Computed values

DFT-HSE06 predicts that Hg$_{6}$Se$_{5}$Te (P3m1, No. 156) has a calculated energy gap between occupied and unoccupied states of 0.000 eV. DFT (LDA) predicts that the Si$_{\mathrm{Sb}}$ defect in pyrargyrite (Ag$_{3}$SbS$_{3}$) (R3c, No. 161) (site fraction 1/4) has a calculated energy gap between occupied and unoccupied states of 0.101 eV. DFT-PBE gives the Hg$_{\mathrm{Al}}$ defect in TiSi2-type RuAl$_{2}$ (site fraction 1/16) a calculated energy gap between occupied and unoccupied states of 0.000 eV. DFT (LDA) predicts that the As$_{\mathrm{Se}}$ defect (next to 3 Zr) in ZrTiS$_{2}$Se$_{2}$ (P3m1, No. 156) (-3% equibiaxial strain parallel to (0001), As doping level 12.5%) has a calculated energy gap between occupied and unoccupied states of 0.000 eV. DFT-PBEsol gives the Y$_{\mathrm{Sc}}$ (q = 0) defect (site 2 of 4) in YSc$_{4}$Al$_{2}$N$_{7}$ (Cm, No. 8) (calculated in a cell of 42 atoms) a calculated energy gap between occupied and unoccupied states of 0.177 eV. HSE06@PBE gives the N$_{\mathrm{O}}$ defect (site 2 of 4) in K$_{5}$NaSb$_{2}$O$_{8}$ (P2, No. 3) (with 12.5% nitrogen) a calculated energy gap between occupied and unoccupied states of 2.661 eV, a total spin magnetic moment of the cell of 1 Bohr magnetons and a largest local magnetic moment (spin contribution) of 0.296 Bohr magnetons. PBEsol0 gives the F$_{\mathrm{i}}$ (q = 0) defect in rock-salt MgO (calculated in a cell of 54 atoms) a calculated energy gap between occupied and unoccupied states of 4.427 eV, a total spin magnetic moment of the cell of 1 Bohr magnetons and a largest local magnetic moment (spin contribution) of 0.661 Bohr magnetons. PBE+D3(BJ) predicts that the Va$_{\mathrm{S}}$ (q = 0) defect (site 3 of 3) in Mo$_{4}$S$_{3}$Se$_{4}$Te (Pm, No. 6) (calculated in a cell of 24 atoms) has a calculated energy gap between occupied and unoccupied states of 0.123 eV. DFT-PBEsol predicts that Bi substituting for Te (next to 3 Ge) in a sheet of GeSb2SeTe3 (1 in 12) has a calculated energy gap between occupied and unoccupied states of 0.000 eV. DFT-HSE06 gives the N$_{\mathrm{O}}$ defect in H$_{4}$FeO$_{2}$Cl$_{2}$ (C2/m, No. 12) (with 25% nitrogen) a calculated energy gap between occupied and unoccupied states of 2.260 eV, a total spin magnetic moment of the cell of 9 Bohr magnetons and a largest local magnetic moment (spin contribution) of 3.951 Bohr magnetons. rSCAN gives Ga substituting for Ge (site 4 of 5) in SiGe7 (Amm2) (1 in 28) a calculated energy gap between occupied and unoccupied states of 0.000 eV. RPBE gives HfWO$_{5}$ (Pmm2, No. 25) a calculated energy gap between occupied and unoccupied states of 0.139 eV. DFT-PBE gives the Sn$_{\mathrm{Au}}$ (q = 0) defect in MgAgAs-type ScAuSn (calculated in a cell of 24 atoms) (remark: doubtful: the moment doesn't fit the electron count, so bands are partly filled on this k-mesh) a calculated energy gap between occupied and unoccupied states of 0.000 eV. rev-vdW-DF2 predicts that the In$_{\mathrm{Ge}}$ defect in ordered Sn$_{0.25}$Ge$_{0.125}$Si$_{0.625}$ (Pm, No. 6) (site fraction 1/4) has a calculated energy gap between occupied and unoccupied states of 0.000 eV. TPSS predicts that Ag substituting for Cd (next to 1 Se and 3 Te) in Cd2HgSeTe2 (P3m1) (1 in 8) has a calculated energy gap between occupied and unoccupied states of 0.000 eV. DFT (LDA) predicts that the P$_{\mathrm{i}}$ (q = 0) defect in Zn$_{3}$PbSn$_{2}$P$_{6}$ (P$\bar{4}$m2, No. 115) (calculated in a cell of 24 atoms) has a calculated energy gap between occupied and unoccupied states of 0.000 eV. PBEsol+D3 gives a neutral Al vacancy (site 3 of 3) in BaSrAl8 (C2/m) (30-atom cell) a calculated energy gap between occupied and unoccupied states of 0.000 eV. r2SCAN+D3(BJ) predicts that the Va$_{\mathrm{In}}$ (q = 0) defect (site 2 of 7) in In$_{7}$P$_{2}$As$_{5}$ (R3m, No. 160) (calculated in a cell of 42 atoms) has a calculated energy gap between occupied and unoccupied states of 0.000 eV. DFT-PBEsol predicts that the Te$_{\mathrm{Se}}$ defect in CsMo$_{3}$Se$_{3}$ (P6$_{3}$/m, No. 176) (site fraction 1/12) has a calculated energy gap between occupied and unoccupied states of 0.000 eV. RPBE gives the Va$_{\mathrm{In}}$ (q = 0) defect (next to 1 As and 3 P) in In$_{2}$Ga$_{2}$AsP$_{3}$ (R3m, No. 160) (calculated in a cell of 32 atoms) (remark: doubtful: the moment doesn't fit the electron count, so bands are partly filled on this k-mesh) a calculated energy gap between occupied and unoccupied states of 0.000 eV. optB86b-vdW predicts that the Va$_{\mathrm{Au}}$ (q = 0) defect in Au$_{2}$Pb (Fd$\bar{3}$m, No. 227) (calculated in a cell of 24 atoms) has a calculated energy gap between occupied and unoccupied states of 0.000 eV. PBE+D3(BJ) gives the W$_{\mathrm{i}}$ (q = 0) defect in ordered W$_{0.5}$Mo$_{0.5}$Se$_{2}$ (P$\bar{6}$m2, No. 187) (calculated in a cell of 24 atoms) a calculated energy gap between occupied and unoccupied states of 0.000 eV. DFT-HSE06 gives the Va$_{\mathrm{Hf}}$ (q = 0) defect in ordered Hf$_{0.5}$Zr$_{0.5}$O$_{2}$ (P$\bar{4}$m2, No. 115) (calculated in a cell of 24 atoms) a calculated energy gap between occupied and unoccupied states of 2.278 eV, a total spin magnetic moment of the cell of 4 Bohr magnetons and a largest local magnetic moment (spin contribution) of 0.709 Bohr magnetons. DFT-r2SCAN gives a neutral Ta vacancy in a sheet of TaAsBr (36-atom cell) a calculated energy gap between occupied and unoccupied states of 0.000 eV. DFT-HSE06 gives the Ti$_{\mathrm{In}}$ defect (site 3 of 3) in ordered In$_{0.75}$Ga$_{0.25}$P (P1, No. 1) (site fraction 1/12) a calculated energy gap between occupied and unoccupied states of 1.244 eV, a total spin magnetic moment of the cell of 1 Bohr magnetons and a largest local magnetic moment (spin contribution) of 0.753 Bohr magnetons. DFT (LDA) gives the Va$_{\mathrm{Sn}}$ (q = 0) defect in CsRbSnCl$_{6}$ (F$\bar{4}$3m, No. 216) (calculated in a cell of 36 atoms) a calculated energy gap between occupied and unoccupied states of 0.389 eV. DFT-PBEsol predicts that the Ge$_{\mathrm{Sb}}$ defect (next to 2 Ga and 2 In) in InGa$_{2}$AlSb$_{4}$ (Pmm2, No. 25) (with 25% germanium) has a calculated energy gap between occupied and unoccupied states of 0.000 eV. DFT (LDA) predicts that the Se$_{\mathrm{Sn}}$ (q = 0) defect (site 3 of 4) in Sn$_{4}$GeSeTe$_{4}$ (Cm, No. 8) (calculated in a cell of 30 atoms) has a calculated energy gap between occupied and unoccupied states of 0.000 eV. PBE+D4 gives a neutral Te-on-Sb antisite (site 1 of 3) in BiSb3SeTe5 (Cm) (30-atom cell) a calculated energy gap between occupied and unoccupied states of 0.000 eV. DFT-PBE predicts that the Ge$_{\mathrm{In}}$ defect (next to 3 As and 1 P) in ordered InP$_{0.5}$As$_{0.5}$ (P3m1, No. 156) (site fraction 1/18) has a calculated energy gap between occupied and unoccupied states of 0.000 eV. DFT-HSE06 predicts that the Va$_{\mathrm{P}}$ (q = 0) defect in BP (P6$_{3}$/mmc, No. 194) (calculated in a cell of 48 atoms) (remark: doubtful: the step to a band edge, which was taken from another method's bands, may not hold here) has a calculated energy gap between occupied and unoccupied states of 0.000 eV. DFT-PBE gives the C$_{\mathrm{N}}$ defect (site 3 of 4) in α-Ge$_{3}$N$_{4}$ (site fraction 1/16) a calculated energy gap between occupied and unoccupied states of 0.715 eV.